First-principles data

TiW2Al9 (space group Fmmm) by hybrid DFT (HSE06) -> density of states within about 0.4 eV of the Fermi level 0.265 states/eV per atom, energy of mixing from TiAl3 and WAl3 in the I4/mmm structure -57.41 meV/atom
Sb₃Te₂Se₂ (space group C2/m, No. 12), sulfur replacing tellurium (STe), dopant: S, 8.33% by DFT (r2SCAN) (remark: doubtful: the cells may differ in a second way, such as a distortion that only some of them made, so their differences needn't come from the stated change) -> density of states within about 0.4 eV of the Fermi level 0.295 states/eV per atom
2H-barium nickelate (space group P6₃/mmc, No. 194), copper replacing nickel (CuNi), 1/6 substitution by M06-SX (remark: doubtful) -> theoretical widest gap near the Fermi level 1.522 eV
LiBa2Sr2Bi3O12 (space group Fmmm) by hybrid DFT (HSE06) -> theoretical band gap 2.1 eV
Hg₂CdTe₃ (space group P3m1, No. 156), neutral missing mercury atom (VHg) (site 1 of 4), relative to the pure elements, supercell of 36 atoms by MACE-MPA-0 (machine-learned potential) -> formation energy 0.9 eV
AlInSb₂ (space group Pm, No. 6), tin replacing indium (SnIn) (site 3 of 3), 1/12 substitution by PBEsol+D3(BJ) -> theoretical widest gap near the Fermi level 0.255 eV, theoretical gap between filled and empty levels 0.000 eV
KOsF₆ (potassium hexafluoroosmate(V)) (space group R-3, No. 148), (11-20) surface plane, 3.8 Å thick by DFT-PBEsol -> magnetic moment 0.4 μB/atom
GaInSc₄N₂ (space group P-6m2, No. 187), (11-20) surface plane, 4.8 Å thick by HISS -> density of states within about 0.2 eV of the Fermi level 0.384 states/eV per atom
Al₃Pt₁₂W (space group P4/mmm, No. 123), mercury replacing aluminum (HgAl) (site 1 of 2), 1/6 substitution by SevenNet-0 (machine-learned potential) -> substitution energy 3.2 eV
SnZn₃Pd₄La₄ (space group Pm, No. 6) by DFT (r2SCAN) -> transverse speed of sound in a polycrystal 1.577 km/s, elastic Debye temperature 188.7 K
WSSe (space group Pnma, No. 62) by HISS (remark: doubtful) -> electron effective mass 0.49 m_e
SrNi2Ga2, (101) film, about 12 Å thick (on the ordered crystal's own axes), with Si for the outermost Ga by DFT (r2SCAN) -> density of states within about 0.2 eV of the Fermi level 0.505 states/eV per atom
Sr6PdZn (space group P-31c) by DFT (LDA) -> density of states within about 0.4 eV of the Fermi level 0.926 states/eV per atom
Co₆Si₃Ge (space group Cm, No. 8) by DFT-PBEsol -> density of states within about 0.4 eV of the Fermi level 0.559 states/eV per atom, energy of mixing from Co3Si2 and Co3Ge2 in the P-3m1 structure 8.487 meV/atom
Ni₂PtCo (space group P4mm, No. 99), (110) surface plane, 7.4 Å thick by DFT-PBEsol -> work function 5.2 eV
CuRu₂Ti₃ (space group P4/mmm, No. 123), neutral titanium on the copper site (TiCu), relative to the pure elements, supercell of 24 atoms by DFT (r2SCAN) -> formation energy 0.8 eV
Ti₄HfS₄Se₆ (space group P3m1, No. 156), antimony replacing titanium (SbTi) (site 2 of 4), dopant: Sb, 25% by r²SCAN+D3(BJ) -> density of states within about 0.4 eV of the Fermi level 0.341 states/eV per atom
AlIn₂AsSb₂ (space group I-4m2, No. 119), (100) surface plane, 4.4 Å thick by DFT-PBEsol -> electron affinity 3.9 eV
BiTlLiCs (space group R3m, No. 160), neutral missing lithium atom (VLi), relative to the pure elements, supercell of 32 atoms by DFT-PBEsol -> formation energy 1.1 eV
CrMn₂GeS₆ (space group R3, No. 146), neutral germanium interstitial (Geᵢ), relative to the pure elements, supercell of 30 atoms by MS-B86bl (remark: doubtful: it includes the strain energy of another functional's geometry) -> formation energy 2.1 eV
AlGaNP (space group Pmn2₁, No. 31), neutral nitrogen interstitial (Nᵢ), relative to the pure elements, supercell of 32 atoms by DFT-PBEsol -> formation energy 0.7 eV
Zn₃Sr (space group Pmmn, No. 59), (100) surface plane, 6.4 Å thick by DFT (r2SCAN) -> work function 2.0 eV
half-Heusler IrZrAs (space group F-43m, No. 216) by hybrid DFT (HSE06) -> theoretical widest gap near the Fermi level 1.077 eV, theoretical gap between filled and empty levels 1.077 eV
Ag₂SrLi₂P₂ (space group R-3m, No. 166), sulfur replacing phosphorus (SP), 1/8 substitution by hybrid DFT (HSE06) (remark: doubtful: it includes the strain energy of another functional's geometry) -> substitution energy -0.3 eV
Cu2ZrS3 (space group P21/m), sheet, 1 layer by HSE06+D3 -> electron affinity 4.4 eV
In3Al2N3P2 (space group Cm), (010) surface, 3.6 Å film by optB88-vdW -> electron affinity 3.6 eV
FeScC₂ (space group P4/nmm, No. 129), nickel replacing iron (NiFe), 1/8 substitution by hybrid DFT (HSE06) -> density of states within about 0.4 eV of the Fermi level 0.258 states/eV per atom, spin polarisation near the Fermi level -2.61 %, net spin moment of the cell 11.65 μB, largest spin moment on one atom 2.146 μB
ZnV₄GeC₂ (space group P-6m2, No. 187), sulfur replacing carbon (S(C)), 1/8 substitution by DFT-PBEsol -> substitution energy 1.0 eV
Ga₂Zn₂CaBa (space group P-3m1, No. 164), neutral missing zinc atom (VZn), 24 atoms per supercell by DFT (r2SCAN) -> density of states within about 0.4 eV of the Fermi level 0.500 states/eV per atom
SrLa3Rh8 (space group R3m), neutral La vacancy (next to 4 La and 12 Rh), 36-atom cell by DFT-PBEsol -> density of states within about 0.4 eV of the Fermi level 0.935 states/eV per atom
CoSb2-type rhodium diphosphide, (100) surface plane, 15.8 Å thick by HISS -> electron affinity 5.3 eV
MgFr₂Se₂ (space group Ibam, No. 72) by hybrid DFT (HSE06) -> volume 39 Å³/atom